cubic Ba2PbSbO6 (Fm-3m, cubic) was studied in r²SCAN, where its width of the clear window above the lowest plasmon equals 1.36 eV, its width of the hyperbolic range of photon energy equals 0.00 eV, its chroma C* equals 14, its lightness L* equals 41, its redness a* equals -1 and its yellowness b* equals -14.
Within r2SCAN+rVV10, fluorite-type LuH2 (Fm-3m) is found to have a width of the clear window above the lowest plasmon of 0.56 eV, a width of the hyperbolic range of photon energy of 0.00 eV, a chroma C* of 31, a lightness L* of 43, a redness a* of -12 and a yellowness b* of -29.
monoclinic CsKAu (C2/m, monoclinic) was studied in r²SCAN, where its width of the clear window above the lowest plasmon equals 0.00 eV, its width of the hyperbolic range of photon energy equals 0.00 eV, its chroma C* equals 5, its lightness L* equals 41, its redness a* equals 4 and its yellowness b* equals -3.
Within r2SCAN+rVV10, NaTa2O5 (Cmmm) is found to have a width of the clear window above the lowest plasmon of 2.09 eV, a width of the hyperbolic range of photon energy of 0.96 eV, a chroma C* of 43, a lightness L* of 59, a redness a* of 10 and a yellowness b* of 42.
Within r²SCAN, LiReO3 (R3c) is found to have a width of the clear window above the lowest plasmon of 0.75 eV, a width of the hyperbolic range of photon energy of 0.31 eV, a chroma C* of 38, a lightness L* of 65, a redness a* of 11 and a yellowness b* of 37.
Within r²SCAN, half-Heusler MgPdSb (F-43m) is found to have a width of the clear window above the lowest plasmon of 0.30 eV, a width of the hyperbolic range of photon energy of 0.00 eV, a chroma C* of 57, a lightness L* of 50, a redness a* of 56 and a yellowness b* of -14.
tetragonal Y2BiThO4 (P4/mmm, tetragonal) was studied in r2SCAN+rVV10, where its width of the clear window above the lowest plasmon equals 0.79 eV, its width of the hyperbolic range of photon energy equals 1.67 eV, its chroma C* equals 35, its lightness L* equals 42, its redness a* equals 34 and its yellowness b* equals -9.
Within r²SCAN, rhombohedral Na2Li2Cu4S5 (R-3m, rhombohedral) is found to have a width of the clear window above the lowest plasmon of 0.34 eV, a width of the hyperbolic range of photon energy of 0.79 eV, a chroma C* of 7, a lightness L* of 34, a redness a* of -1 and a yellowness b* of -7.
Within r²SCAN, hexagonal SnNbS2 (P6_3/mmc, hexagonal) is found to have a width of the clear window above the lowest plasmon of 0.00 eV, a width of the hyperbolic range of photon energy of 0.68 eV, a chroma C* of 8, a lightness L* of 68, a redness a* of 7 and a yellowness b* of -4.
hexagonal ordered Ta0.5Nb0.5S2 (P-6m2, hexagonal) was studied in r2SCAN+rVV10, where its width of the clear window above the lowest plasmon equals 0.71 eV, its width of the hyperbolic range of photon energy equals 0.04 eV, its chroma C* equals 5, its lightness L* equals 61, its redness a* equals 1 and its yellowness b* equals -5.
Within r2SCAN+rVV10, cubic CaTe3 (Im-3m, cubic) is found to have a width of the clear window above the lowest plasmon of 0.54 eV, a width of the hyperbolic range of photon energy of 0.00 eV, a chroma C* of 25, a lightness L* of 96, a redness a* of -6 and a yellowness b* of 24.
Within r²SCAN, cubic ScO (Fm-3m, cubic) is found to have a width of the clear window above the lowest plasmon of 2.75 eV, a width of the hyperbolic range of photon energy of 0.00 eV, a chroma C* of 4, a lightness L* of 96, a redness a* of 0.00 and a yellowness b* of 4.
Within r2SCAN+rVV10, rhombohedral K2Sr2Pt (R-3m, rhombohedral) is found to have a width of the clear window above the lowest plasmon of 0.00 eV, a width of the hyperbolic range of photon energy of 0.00 eV, a chroma C* of 26, a lightness L* of 75, a redness a* of 0.00 and a yellowness b* of 26.
Within r2SCAN+rVV10, orthorhombic Hg4O (Pmma, orthorhombic) is found to have a width of the clear window above the lowest plasmon of 0.02 eV, a width of the hyperbolic range of photon energy of 0.25 eV, a chroma C* of 3, a lightness L* of 77, a redness a* of -2 and a yellowness b* of -1.
cubic NaTcO3 (Pm-3m, cubic) was studied in r²SCAN, where its width of the clear window above the lowest plasmon equals 0.42 eV, its width of the hyperbolic range of photon energy equals 0.00 eV, its chroma C* equals 72, its lightness L* equals 75, its redness a* equals 17 and its yellowness b* equals 70.
Within r²SCAN, tetragonal TlNi2S2 (I4/mmm, tetragonal) is found to have a width of the clear window above the lowest plasmon of 0.00 eV, a width of the hyperbolic range of photon energy of 0.11 eV, a chroma C* of 17, a lightness L* of 71, a redness a* of -11 and a yellowness b* of 13.
rhombohedral Li5Mg3Pd5Ge5 (R3m, rhombohedral) was studied in r²SCAN, where its width of the clear window above the lowest plasmon equals 0.00 eV, its width of the hyperbolic range of photon energy equals 0.00 eV, its chroma C* equals 53, its lightness L* equals 92, its redness a* equals -11 and its yellowness b* equals 52.
gamma-Cu3Sn was studied in r²SCAN, where its width of the clear window above the lowest plasmon equals 2.40 eV, its width of the hyperbolic range of photon energy equals 0.00 eV, its chroma C* equals 2, its lightness L* equals 82, its redness a* equals -2 and its yellowness b* equals -1.
Within r2SCAN+rVV10, Cs2BH4 (P3m1) is found to have a width of the clear window above the lowest plasmon of 4.99 eV, a width of the hyperbolic range of photon energy of 0.96 eV, a chroma C* of 12, a lightness L* of 17, a redness a* of 11 and a yellowness b* of 5.
rhombohedral KNaC6Cl (R3m, rhombohedral) was studied in r2SCAN+rVV10, where its width of the clear window above the lowest plasmon equals 1.03 eV, its width of the hyperbolic range of photon energy equals 1.78 eV, its chroma C* equals 56, its lightness L* equals 74, its redness a* equals -3 and its yellowness b* equals 56.
orthorhombic Cu3Te2Se (Cmcm, orthorhombic) was studied in r2SCAN+rVV10, where its width of the clear window above the lowest plasmon equals 0.00 eV, its width of the hyperbolic range of photon energy equals 0.20 eV, its chroma C* equals 48, its lightness L* equals 71, its redness a* equals 15 and its yellowness b* equals 45.
monoclinic KHfSeS (P2_1/m, monoclinic) was studied in r2SCAN+rVV10, where its width of the clear window above the lowest plasmon equals 0.00 eV, its width of the hyperbolic range of photon energy equals 1.13 eV, its chroma C* equals 21, its lightness L* equals 47, its redness a* equals 3 and its yellowness b* equals -21.
orthorhombic NaTe3 (Cmcm, orthorhombic) was studied in r2SCAN+rVV10, where its width of the clear window above the lowest plasmon equals 0.43 eV, its width of the hyperbolic range of photon energy equals 3.64 eV, its chroma C* equals 0.00, its lightness L* equals 86, its redness a* equals 0.00 and its yellowness b* equals 0.00.
rhombohedral SrY4Se5 (R-3m, rhombohedral) was studied in r2SCAN+rVV10, where its width of the clear window above the lowest plasmon equals 0.00 eV, its width of the hyperbolic range of photon energy equals 0.00 eV, its chroma C* equals 61, its lightness L* equals 72, its redness a* equals 13 and its yellowness b* equals 59.
orthorhombic Na6SeI (Amm2, orthorhombic) was studied in r2SCAN+rVV10, where its width of the clear window above the lowest plasmon equals 1.07 eV, its width of the hyperbolic range of photon energy equals 1.15 eV, its chroma C* equals 20, its lightness L* equals 63, its redness a* equals 1 and its yellowness b* equals 20.
trigonal Ti2CBr2 (P-3m1, trigonal) was studied in r2SCAN+rVV10, where its width of the clear window above the lowest plasmon equals 0.00 eV, its width of the hyperbolic range of photon energy equals 0.71 eV, its chroma C* equals 9, its lightness L* equals 57, its redness a* equals 7 and its yellowness b* equals 6.
hexagonal HgTaS2 (P6_3/mmc, hexagonal) was studied in r²SCAN, where its width of the clear window above the lowest plasmon equals 0.00 eV, its width of the hyperbolic range of photon energy equals 0.48 eV, its chroma C* equals 2, its lightness L* equals 58, its redness a* equals -1 and its yellowness b* equals 2.
Within r2SCAN+rVV10, rhombohedral KC8 (R3m, rhombohedral) is found to have a width of the clear window above the lowest plasmon of 1.00 eV, a width of the hyperbolic range of photon energy of 0.96 eV, a chroma C* of 81, a lightness L* of 70, a redness a* of 8 and a yellowness b* of 80.
Within r²SCAN, rhombohedral Li2H (R-3m, rhombohedral) is found to have a width of the clear window above the lowest plasmon of 0.36 eV, a width of the hyperbolic range of photon energy of 0.81 eV, a chroma C* of 49, a lightness L* of 82, a redness a* of -16 and a yellowness b* of 46.
Li4Au2InSn (R3m) was studied in r²SCAN, where its width of the clear window above the lowest plasmon equals 0.00 eV, its width of the hyperbolic range of photon energy equals 0.00 eV, its chroma C* equals 59, its lightness L* equals 89, its redness a* equals -10 and its yellowness b* equals 58.
Within r²SCAN, cubic ZrRu2Zn (Fm-3m, cubic) is found to have a width of the clear window above the lowest plasmon of 0.00 eV, a width of the hyperbolic range of photon energy of 0.00 eV, a chroma C* of 7, a lightness L* of 74, a redness a* of -2 and a yellowness b* of 7.
Within r2SCAN+rVV10, tetragonal Li4RhH4 (I4/m, tetragonal) is found to have a width of the clear window above the lowest plasmon of 0.00 eV, a width of the hyperbolic range of photon energy of 0.69 eV, a chroma C* of 11, a lightness L* of 58, a redness a* of -3 and a yellowness b* of 11.